Computed values

We ran r²SCAN on trigonal Mg2BeAsCl3 (P-3m1) and found that its magnetization M is 0.00 μB per atom.